According to r²SCAN, tetragonal Ag4Zn4Ga in I4/mmm has an elastic constant (C11) of 131 GPa, an elastic constant (C12) of 68.8 GPa, an elastic constant (C13) of 92.2 GPa, an elastic constant (C33) of 104 GPa, an elastic constant (C44) of 43.9 GPa and an elastic constant (C66) of 22.1 GPa.
At the r²SCAN level, orthorhombic Ca3Rh2Ga3 in Pnma shows an elastic constant (C44) of 20.1 GPa, an elastic constant (C55) of 24.8 GPa and an elastic constant (C66) of 26.5 GPa.
According to r²SCAN, monoclinic Sr4Bi2O9 in P21/c has an elastic constant (C44) of 56.4 GPa, an elastic constant (C55) of 46.1 GPa, an elastic constant (C66) of 56.9 GPa, an elastic constant (C15) of 11.7 GPa, an elastic constant (C25) of -4.3 GPa and an elastic constant (C35) of -2.1 GPa.
At the r²SCAN level, monoclinic K3AlO3 in C2/m shows an elastic constant (C46) of 8.4 GPa.
According to r²SCAN, trigonal LaYNi2P2 in P-3m1 has an elastic constant (C11) of 218 GPa, an elastic constant (C12) of 94.1 GPa, an elastic constant (C13) of 84.5 GPa, an elastic constant (C33) of 160 GPa, an elastic constant (C44) of 62.0 GPa and an elastic constant (C14) of 5.2 GPa.
According to r²SCAN, monoclinic AgAl(SO4)2 in C2/m has an elastic constant (C44) of 22.4 GPa, an elastic constant (C55) of 17.6 GPa, an elastic constant (C66) of 42.1 GPa, an elastic constant (C15) of 17.9 GPa, an elastic constant (C25) of 15.1 GPa and an elastic constant (C35) of 20.8 GPa.
At the r²SCAN level, hexagonal Y3Ni13B2 in P6/mmm shows an elastic constant (C11) of 275 GPa, an elastic constant (C12) of 110 GPa, an elastic constant (C13) of 110 GPa, an elastic constant (C33) of 321 GPa and an elastic constant (C44) of 76.1 GPa.
According to r²SCAN, LaYbO3 in Pnma has an elastic constant (C11) of 258 GPa, an elastic constant (C12) of 104 GPa, an elastic constant (C13) of 117 GPa, an elastic constant (C22) of 205 GPa, an elastic constant (C23) of 104 GPa and an elastic constant (C33) of 257 GPa.
According to r²SCAN, monoclinic Mg8PdGa2 in C2/m has an elastic constant (C46) of -3.7 GPa.
According to r²SCAN, Sr2Zn4SnGe3 in P-4m2 has an elastic constant (C11) of 99.4 GPa, an elastic constant (C12) of 48.4 GPa, an elastic constant (C13) of 35.1 GPa, an elastic constant (C33) of 125 GPa, an elastic constant (C44) of 29.6 GPa and an elastic constant (C66) of 35.8 GPa.
According to r²SCAN, tetragonal EuZn2Ge2 in P4/nmm has an elastic constant (C11) of 104 GPa, an elastic constant (C12) of 57.9 GPa, an elastic constant (C13) of 43.8 GPa, an elastic constant (C33) of 132 GPa, an elastic constant (C44) of 39.2 GPa and an elastic constant (C66) of 31.6 GPa.
At the r²SCAN level, monoclinic Ca2Ga2Al in C2/m shows an elastic constant (C44) of 43.5 GPa, an elastic constant (C55) of 39.8 GPa, an elastic constant (C66) of 40.3 GPa, an elastic constant (C15) of -1.0 GPa, an elastic constant (C25) of 2.8 GPa and an elastic constant (C35) of -0.3 GPa.